First-principles data

Q: What does r²SCAN on r²SCAN+rVV10 geometries give for a substrate-free HfO2 film with a thickness of 6 cation layers, cut parallel to the (100) plane of the polar Pca21 crystal (polar axis: c, supercell: 1×2 (51 Å²), surfaces: bare, defects per supercell: 2 Sm_Hf + 1 V_O, dopant position: second cation layer) (remark: not checked against measurements)?
A: The solution energy (taking up bixbyite Sm2O3 and giving off monoclinic HfO2) is 0.643 eV per Sm and the change on doping in the vacuum-level step (face near the dopants minus far face) is -0.66 eV.